Simulation summary

Co5/Mo(110) (most stable structure that is 3D or stands on the surface) was studied in r2SCAN+rVV10, where its shortest Co-Co distance within the cluster equals 2.30 Å, its shortest distance to a surface Mo atom equals 2.40 Å, its net Bader charge on the cluster equals -0.82 e, its net Hirshfeld spin moment on the cluster equals 9.2 μB and its adhesion energy against the free cluster frozen in this shape (positive if bound) equals 11.96 eV.
a 3-atom Co cluster on bare TiN(111), ending in Ti (lowest flat-lying form) was studied in GGA-PBEsol (remark: the program warned about an electronic state; the slab's magnetism may be an artefact; its magnetic state differs between methods), where its shortest Co-Co distance within the cluster equals 2.42 Å, its shortest distance to a surface Ti atom equals 2.33 Å, its net Bader charge on the cluster equals -2.06 e, its net Hirshfeld spin moment on the cluster equals 2.1 μB and its adhesion energy against the free cluster frozen in this shape (positive if bound) equals 10.82 eV.
a 4-atom Co cluster on bare MgO(100) (lowest heaped or upright form) was studied in r2SCAN+rVV10, where its shortest Co-Co distance within the cluster equals 2.20 Å, its shortest distance to a surface O atom equals 1.86 Å, its net Bader charge on the cluster equals -0.29 e, its net Hirshfeld spin moment on the cluster equals 7.8 μB and its adhesion energy against the free cluster frozen in this shape (positive if bound) equals 3.41 eV.
Co5 adsorbed on single-layer 1T-PtSe$_2$ (energetically best arrangement flat on the substrate) was studied in r2SCAN+rVV10 (remark: the flat form isn't level), where its shortest Co-Co distance within the cluster equals 2.32 Å, its shortest distance to a surface Se atom equals 2.31 Å, its net Bader charge on the cluster equals 1.54 e, its net Hirshfeld spin moment on the cluster equals 10.0 μB and its adhesion energy against the free cluster frozen in this shape (positive if bound) equals 5.20 eV.
Co3/Ru(0001) (energetically best arrangement flat on the substrate) was studied in r2SCAN+rVV10, where its shortest Co-Co distance within the cluster equals 2.47 Å, its shortest distance to a surface Ru atom equals 2.44 Å, its net Bader charge on the cluster equals 0.48 e, its net Hirshfeld spin moment on the cluster equals 6.5 μB and its adhesion energy against the free cluster frozen in this shape (positive if bound) equals 8.72 eV.
Co_5 cluster on bare TaN(100) with a distorted cubic structure of the substrate (most stable structure that is 3D or stands on the surface) was studied in GGA-PBEsol (remark: a soft, vacancy-free slab, unlike the real crystal), where its shortest Co-Co distance within the cluster equals 2.27 Å, its shortest distance to a surface N atom equals 1.86 Å, its net Bader charge on the cluster equals -0.29 e, its net Hirshfeld spin moment on the cluster equals 6.6 μB and its adhesion energy against the free cluster frozen in this shape (positive if bound) equals 9.75 eV.
Within GGA-PBEsol, supported Co_5 cluster on bare β-phase Mo$_2$N(001) (most stable structure that is 3D or stands on the surface) is found to have a shortest Co-Co distance within the cluster of 2.16 Å, a shortest distance to a surface N atom of 1.80 Å, a net Bader charge on the cluster of -0.32 e, a net Hirshfeld spin moment on the cluster of 6.8 μB and an adhesion energy against the free cluster frozen in this shape (positive if bound) of 10.98 eV.
Co5/Cu(111) (most stable structure that is 3D or stands on the surface) was studied in r2SCAN+rVV10, where its shortest Co-Co distance within the cluster equals 2.31 Å, its shortest distance to a surface Cu atom equals 2.38 Å, its net Bader charge on the cluster equals 0.50 e, its net Hirshfeld spin moment on the cluster equals 10.6 μB and its adhesion energy against the free cluster frozen in this shape (positive if bound) equals 7.80 eV.